compound; space group; case; method; remark; result
4H-SiC; P63mc; Na on Si's site, on the 2a site with 4 C neighbours at a mean 1.88 Å; DFT-HSE06; -; "maximum stable charge state, q_max 1 e; lowest stable charge state -3 e"
tetragonal PbTiO3; P4mm; Na on Ti's site; r2SCAN with HSE06 band edges; a further charge may be stable; "maximum stable charge state, q_max -1 e; lowest stable charge state -3 e"
zirconia (ZrO₂); Pca2₁; Pt_Zr defect; DD-RSH-CAM; "the carriers may be the host's own; a charge may not be stable"; maximum stable charge state, q_max 2 e
carbon (C); Fd-3m; Ru_C defect; DFT-HSE06; -; "maximum stable charge state, q_max 1 e; lowest stable charge state -1 e"
3R-MoS2; R3m; C on S's site, on the 3a site with 3 Mo neighbours at a mean 2.40 Å; r2SCAN+rVV10 with HSE06 band edges; a further charge may be stable; "maximum stable charge state, q_max 0.00 e; lowest stable charge state -1 e"
HZO (HfZrO₄); P-1; Siᵢ defect, alloy with an ordered atomic arrangement; DFT-HSE06; "a further charge may be stable; a lower state may be missing; this method missed its lab check"; "maximum stable charge state, q_max 4 e; lowest stable charge state 0.00 e"